Simulation summary

Calculations on Pb on Bi's site in NdBi2O4Br [P4/mmm] with r²SCAN with HSE06 band edges (remark: 4f levels left out) yield a (0/−) charge transition level above the VBM of 0.67 eV and a (0/−) charge transition level below the CBM of 1.47 eV.

With r²SCAN with HSE06 band edges, we obtain for the V(Zn) defect in ordered Mg0.25Zn0.75Se [I-42m] (site 4d at 0 0.5 0.25) (remark: further charges may be stable) a zero-phonon line (ZPL) for electron capture at q = -1 of 1.36 eV, a relaxation energy for electron capture in charge state -1 of 0.43 eV, an avg. phonon energy (e⁻ capture at q = -1) of 22 meV, a lower limit of the Huang-Rhys parameter for electron capture at q = -1 of 19.2, a classical barrier height Eb for radiationless electron capture at defect charge -1 of 0.52 eV and a PL peak position for radiative electron capture by the -1 charge state of 0.94 eV.

With HSE06, we obtain for the Se(C) defect in C [Fd-3m] a (2+/+) charge transition level above the VBM of 2.90 eV, a (2+/+) charge transition level below the CBM of 2.40 eV, a (+/0) charge transition level above the VBM of 3.90 eV, a (+/0) charge transition level below the CBM of 1.40 eV, a (0/−) charge transition level above the VBM of 5.16 eV and a (0/−) charge transition level below the CBM of 0.14 eV.

Calculations on Zn on P's site in Mg2ZnP2 [P3m1] (site 1a at 0 0 0.61, in the growth that favours it most) with r²SCAN with HSE06 band edges (remark: further charges may be stable) yield a formation energy (charge -3, Fermi level at VBM) of 6.18 eV.

With r²SCAN with HSE06 band edges, we obtain for the Rb(i) defect in Rb2Ag4S3 [C2/m] (in the growth that favours it most) a ΔHf (EF = E_VBM + Eg/2) of 1.99 eV.

With r²SCAN with HSE06 band edges, we obtain for the Cl(O) defect in LiNbO3-type MgTiO3 (remark: further charges may be stable) a no-phonon line energy for hole trapping by the defect in charge state 0 of 4.27 eV, a lattice reorganization energy λ (h⁺ capture, initial q = 0) of 0.82 eV, a mean phonon energy Eph for capture of a hole by the 0 charge state of 81 meV, a Huang–Rhys factor (lower bound) for hole capture in the 0 charge state of 10.2, a classical hole capture barrier from the configuration coordinate diagram (initial charge 0) of 3.63 eV and a PL band maximum ħω_max for radiative capture of a VBM hole in charge state 0 of 3.45 eV.

Calculations on the (001) surface of NdAuAl [Pnma] (terminated by Nd over Au) with r2SCAN yield a specific surface energy of 1.39 J m-2.

Calculations on BeO [P42/mnm] with r2SCAN yield a first-neighbor distance r(Be–O) of 1.61 Å.